Computed values

formula; system; theory; remark; ¹⁷O C_Q [MHz]
a-InGaZnO₄ at a low density of 4.75 g/cm³; "O atom (bonded to 2 In and 2 Zn; 3.91 Å from the defect) at interstitial H (charge +1; as a hydroxyl; nearest metals Zn at 2.5 Å, Ga at 2.6 Å, Zn at 2.6 Å, In at 2.6 Å and In at 2.8 Å)"; HSE06 on r²SCAN geometries; "such values missed their lab check; a learned potential made the glass; the sign means little, as η is near 1"; 2.52